Computed values

HgSbAs (P3m1) by PET-OMAD-S (machine-learned potential) -> B0 36 GPa
perovskite BiInO3 (Pna2_1), +2.4% biaxial strain in the (001) plane, other dimensions held by AM05 -> calculated bandgap 2.81 eV
YZn6Sb (P4/mmm) by MACE-MPA-0 (machine-learned potential) -> lowest optical phonon frequency at Γ (imaginary shown as negative) -35.93 1/cm
ZnHgSe2 (Cmmm) by GGA-PBEsol -> calculated bandgap 0.00 eV
BeZnS2 (R3m), -0.8% biaxial strain in the (0001) plane by r²SCAN -> calculated bandgap 3.21 eV
TiZr5C3 (R3) by SevenNet-0 (machine-learned potential) -> elastic stiffness coefficient c44 32.09 GPa, Poisson's ratio from the Hill-averaged bulk and shear moduli 0.327
CuSc2O (R3m) by r²SCAN -> lowest optical phonon frequency at Γ (imaginary shown as negative) 145.8 1/cm
MgLa3O (Pm-3m) by r²SCAN (remark: doubtful) -> density of states within about 0.2 eV of the Fermi energy 0.659 states/eV per atom